First-principles data

We ran B3LYP-D4/C-PCM with no outer waters on aqueous [Rh(C2O4)(H2O)4]⁺ (octahedral, singlet, ligand bound by 2 carboxyl O; ligand, in any protonation state: oxalate) and found that its Rh–O_carboxyl bond distance is 1.991 Å, its distance from Rh to the nearest coordinated water oxygen is 2.049 Å and its d_max(Rh–OH2) is 2.090 Å.